First-principles data

crystal	system	theory	remark	shortest I–H distance between the molecule and an inhibitor (I in the molecule, H in the inhibitor) [angstrom]	elevation of the precursor's Hf above the highest non-hydrogen atom of the undisturbed layer [angstrom]	q$_{Bader}$ of the adsorbed molecule [e]
Cu(111) (clean surface)	HfI4 adsorbed on a full inhibitor layer of acetic acid (bound by AcOH → C2H3O2* + ½ H2; 6.7 per nm²), supercell area of 1.48 nm²	r2SCAN+rVV10	-	3.27	3.9	0.01
amorphous HfO2 with 6.7 OH per nm²	HfI4 adsorbed on a full inhibitor layer of aniline (bound by aniline + OH* → C6H6N* + H2O; 4.2 per nm²), 1.19 nm² cell	r2SCAN+rVV10	one patch of a glass that a learned potential made	3.11	1.4	0.03